Compound & Space group & Theory & Formation energy [eV/atom] \\
\hline
cubic Sr2As & Fm-3m & r²SCAN+rVV10 & -1.1 \\
cubic Cr4MoSc & F-43m & DFT (r2SCAN) & 0.3 \\
monoclinic BiMg & C2/m & r²SCAN+rVV10 & -0.2 \\
monoclinic NpPb2K3Te6 & C2/m & r²SCAN+rVV10 & -0.9 \\
hexagonal Ga5Ta6 & P63/mmc & DFT (r2SCAN) & -0.3 \\
tetragonal Ni12MoGe3 & P4/mmm & DFT (r2SCAN) & -0.2 \\
KLiCdO2 & C2/m & DFT (r2SCAN) & -1.5 \\
hexagonal Zn3TiZr5 & P63/mcm & DFT (r2SCAN) & -0.2 \\